Calculated properties

θ-alumina, H$_\text{i}$–H$_\text{i}$ pair, charge +1, spin 1/2, about C1 symmetry, nucleus: O with 4 Al at 1.82 to 2.00 Å, 2.25 Å from the atom with the most spin; DD-PBE0 on HSE06 geometries (remark: this charge is never the stable one); isotropic hyperfine parameter a for ¹⁷O: -23.3 MHz; ¹⁷O dipolar hyperfine coupling T (A∥ = a$_{iso}$ + 2T): -5.17 MHz; ¹⁷O quadrupole coupling constant: -0.88 MHz; integrated spin magnetization in the atom's Voronoi volume: 0.028 electrons
HfO2 (space group Pca21), Al on Hf's site next to Ti on Hf's site, charge 0, spin 1/2, about C1 symmetry, nucleus: O with 1 Ti at 1.84 Å and 2 Hf at 2.23 to 2.37 Å, 2.76 Å from the atom with the most spin; DFT-HSE06 (remark: a lower, rearranged state exists; the electron may be partly the host's own); isotropic hyperfine parameter a for ¹⁷O: -7.10 MHz; ¹⁷O dipolar hyperfine coupling T (A∥ = a$_{iso}$ + 2T): -5.82 MHz; ¹⁷O quadrupole coupling constant: 2.06 MHz; η$_{EFG}$: 0.29; integrated spin magnetization in the atom's Voronoi volume: 0.033 electrons; s-projected spin magnetization within the atom's PAW sphere: 0.001 electrons
m-zirconia, Si$_\text{Zr}$–Ti$_\text{Zr}$ pair, charge -1, spin 1/2, about C1 symmetry, nucleus: O with 1 Si at 1.65 Å, 1 Ti at 2.03 Å and 1 Zr at 2.10 Å, 2.03 Å from the atom with the most spin; DFT-HSE06; isotropic hyperfine parameter a for ¹⁷O: 2.69 MHz; ¹⁷O dipolar hyperfine coupling T (A∥ = a$_{iso}$ + 2T): -1.07 MHz; ¹⁷O quadrupole coupling constant: 2.02 MHz; η$_{EFG}$: 0.50; integrated spin magnetization in the atom's Voronoi volume: 0.007 electrons; p-projected spin magnetization within the atom's PAW sphere: -0.003 electrons
HfZrO4 (space group Pc), La on Zr's site next to Ti on Hf's site, polar orthorhombic phase, Hf and Zr in alternate (001) planes, charge 0, spin 1/2, about C1 symmetry, nucleus: O with 2 Zr at 2.05 to 2.18 Å and 1 Hf at 2.11 Å, 2.62 Å from the atom with the most spin; DFT-HSE06 (remark: a lower, rearranged state exists); isotropic hyperfine parameter a for ¹⁷O: -6.86 MHz; ¹⁷O dipolar hyperfine coupling T (A∥ = a$_{iso}$ + 2T): -7.38 MHz; integrated spin magnetization in the atom's Voronoi volume: 0.042 electrons; s-projected spin magnetization within the atom's PAW sphere: 0.001 electrons; p-projected spin magnetization within the atom's PAW sphere: 0.037 electrons
alpha-quartz SiO2 (space group P3221), Ge on Si's site next to interstitial Li, charge 0, spin 1/2, about C1 symmetry, nucleus: O with 2 Si at 1.61 Å, 3.35 Å from the atom with the most spin; DD-PBE0 on HSE06 geometries (remark: this charge is never the stable one); isotropic hyperfine parameter a for ¹⁷O: -15.8 MHz; ¹⁷O dipolar hyperfine coupling T (A∥ = a$_{iso}$ + 2T): -1.72 MHz; ¹⁷O quadrupole coupling constant: -5.59 MHz; integrated spin magnetization in the atom's Voronoi volume: 0.032 electrons
β-gallium oxide, Al$_\text{Ga}$–Zn$_\text{Ga}$ pair, charge +1, spin 1, on the Ga site with 4 O at a mean 1.84 Å and the Ga site with 6 O at a mean 2.00 Å, about C1 symmetry, nucleus: O with 2 Ga at 1.91 to 2.02 Å and 1 Zn at 2.00 Å, 3.13 Å from the atom with the most spin; r2SCAN on HSE06 geometries (remark: in a test radical the isotropic part was over 25% off the all-electron value); isotropic hyperfine parameter a for ¹⁷O: -49.0 MHz; ¹⁷O dipolar hyperfine coupling T (A∥ = a$_{iso}$ + 2T): -48.3 MHz
periclase (magnesium oxide), Li$_\text{Mg}$–Sc$_\text{Mg}$ pair, charge +1, spin 1/2, about Cs symmetry, nucleus: O with 6 Mg at 2.08 to 2.14 Å, 2.93 Å from the atom with the most spin, mean of 2 alike; r2SCAN on HSE06 geometries (remark: HSE06, which gave the structure, may spread the hole too far; in a test radical the isotropic part was over 25% off the all-electron value); isotropic hyperfine parameter a for ¹⁷O: -4.81 MHz; ¹⁷O dipolar hyperfine coupling T (A∥ = a$_{iso}$ + 2T): -7.71 MHz
cubic yttrium oxide (space group Ia$\bar{3}$), Ca$_\text{Y}$–Zr$_\text{Y}$ pair, charge +1, spin 1/2, on the Y site with 6 O at a mean 2.28 Å and the Y site with 6 O at a mean 2.28 Å, about C1 symmetry, nucleus: O with 3 Y at 2.24 to 2.29 Å and 1 Ca at 2.35 Å, 2.95 Å from the atom with the most spin; r2SCAN on HSE06 geometries (remark: in a test radical the isotropic part was over 25% off the all-electron value); isotropic hyperfine parameter a for ¹⁷O: -4.54 MHz; ¹⁷O dipolar hyperfine coupling T (A∥ = a$_{iso}$ + 2T): -6.45 MHz
ZrSiO4 (space group I41/amd), vacancy of O next to a vacancy of O, charge -1, spin 1/2, about C2 symmetry, nucleus: O with 1 Si at 1.61 Å and 2 Zr at 2.21 to 2.24 Å, 2.24 Å from the atom with the most spin, mean of 2 alike; DD-PBE0 on HSE06 geometries (remark: this charge is never the stable one); isotropic hyperfine parameter a for ¹⁷O: 3.68 MHz; ¹⁷O dipolar hyperfine coupling T (A∥ = a$_{iso}$ + 2T): -1.80 MHz; integrated spin magnetization in the atom's Voronoi volume: 0.034 electrons
hafnium silicate (space group I4$_1$/amd), Si$_\text{Hf}$–Va$_\text{Hf}$ pair, charge -1, spin 1/2, about C1 symmetry, nucleus: O with 1 Si at 1.70 Å and 1 Hf at 2.36 Å, with the most spin; PBEsol on HSE06 geometries; isotropic hyperfine parameter a for ¹⁷O: -17.6 MHz; ¹⁷O dipolar hyperfine coupling T (A∥ = a$_{iso}$ + 2T): -87.8 MHz; ¹⁷O quadrupole coupling constant: -8.94 MHz; integrated spin magnetization in the atom's Voronoi volume: 0.603 electrons
rutile germanium dioxide (space group P4$_2$/mnm), Cr$_\text{Ge}$ defect, charge 0, spin 1, about D2h symmetry, nucleus: O with 3 Ge at 1.88 to 1.91 Å, 3.92 Å from the atom with the most spin, mean of 8 alike; PBEsol on HSE06 geometries; isotropic hyperfine parameter a for ¹⁷O: -0.53 MHz; ¹⁷O dipolar hyperfine coupling T (A∥ = a$_{iso}$ + 2T): -0.14 MHz; ¹⁷O quadrupole coupling constant: 7.76 MHz; integrated spin magnetization in the atom's Voronoi volume: 0.000 electrons